Simulation summary

We ran LDA on WVSe4 in P-6m2 and found that its net magnetization is 0.12 μB/atom.
When ReSnSe4 in P-6m2 is calculated with PBE+D3(BJ), the atomic volume is 22.3 Å3/atom.
We ran SevenNet-0 (machine-learned potential) on Cs2Pb2Br3I3 in Cmmm (-0.75% biaxial strain in the (010) plane) and found that its strain energy is 0.746 meV atom⁻¹ and its half-trace of the in-plane stress tensor (compression negative) is -0.334 GPa.
When TaNbS4 in P-6m2 is calculated with PBE+D3(BJ), the theoretical density is 5.910 g cm⁻³, the avg. NN distance r_NN is 2.466 Å, the unit-cell parameter a is 3.301 Å, the lattice parameter c is 11.97 Å and the average nearest-neighbor distance at the 6-coordinate Nb site is 2.466 Å.